Simulation summary

[r²SCAN] orthorhombic LaHf2CuP4 (No. 63): states at the Fermi level per eV per atom of its element (La 5d) = 0.058, states at the Fermi level per eV per atom of its element (La 4f) = 0.064, states at the Fermi level per eV per atom of its element (Hf 5d) = 0.16, states at the Fermi level per eV per atom of its element (Cu 3d) = 0.087, states at the Fermi level per eV per atom of its element (P 3p) = 0.14
[r²SCAN] hexagonal Ca3Mg3In2Ga (No. 189): states at the Fermi level per eV per atom of its element (Ca 3d) = 0.50, states at the Fermi level per eV per atom of its element (In 5s) = 0.019, states at the Fermi level per eV per atom of its element (In 5p) = 1.15, states at the Fermi level per eV per atom of its element (Ga 4s) = 0.021, states at the Fermi level per eV per atom of its element (Ga 4p) = 1.12
[r²SCAN] monoclinic La2Ir2Zn3 (No. 12): states at the Fermi level per eV per atom of its element (La 5d) = 0.60, states at the Fermi level per eV per atom of its element (La 4f) = 0.094, states at the Fermi level per eV per atom of its element (Ir 5d) = 0.39, states at the Fermi level per eV per atom of its element (Zn 3d) = 0.011
[r²SCAN] orthorhombic CaMgAg6 (No. 25): states at the Fermi level per eV per atom of its element (Ca 3d) = 0.45, states at the Fermi level per eV per atom of its element (Ag 4d) = 0.030
[r²SCAN] zinc-blende cobalt mononitride: states at the Fermi level per eV per atom of its element (Co 3d) = 0.63, states at the Fermi level per eV per atom of its element (N 2p) = 0.26
[r²SCAN] Y2MgSi2 (P4/mbm): states at the Fermi level per eV per atom of its element (Y 4d) = 0.49, states at the Fermi level per eV per atom of its element (Si 3p) = 0.15
[r²SCAN] orthorhombic Y3ScS4 (No. 65): states at the Fermi level per eV per atom of its element (Y 4d) = 0.67, states at the Fermi level per eV per atom of its element (Sc 3d) = 1.07, states at the Fermi level per eV per atom of its element (S 3p) = 0.074
[r²SCAN] orthorhombic TiIrP (No. 62): states at the Fermi level per eV per atom of its element (Ti 3d) = 0.34, states at the Fermi level per eV per atom of its element (Ir 5d) = 0.18, states at the Fermi level per eV per atom of its element (P 3p) = 0.041
[r²SCAN] CaAgZn (Imm2): states at the Fermi level per eV per atom of its element (Ca 3d) = 0.57, states at the Fermi level per eV per atom of its element (Ag 4d) = 0.034, states at the Fermi level per eV per atom of its element (Zn 3d) = 0.005
[r²SCAN] tetragonal SrNiIn3 (No. 107): states at the Fermi level per eV per atom of its element (Sr 4d) = 0.49, states at the Fermi level per eV per atom of its element (Ni 3d) = 0.61, states at the Fermi level per eV per atom of its element (In 5s) = 0.051, states at the Fermi level per eV per atom of its element (In 5p) = 0.40
[r²SCAN] tetragonal SrScAu2 (No. 123): states at the Fermi level per eV per atom of its element (Sr 4d) = 0.87, states at the Fermi level per eV per atom of its element (Sc 3d) = 1.02, states at the Fermi level per eV per atom of its element (Au 5d) = 0.086
[r²SCAN] V3PdC (C2/m): states at the Fermi level per eV per atom of its element (V 3d) = 1.08, states at the Fermi level per eV per atom of its element (Pd 4d) = 0.25, states at the Fermi level per eV per atom of its element (C 2p) = 0.054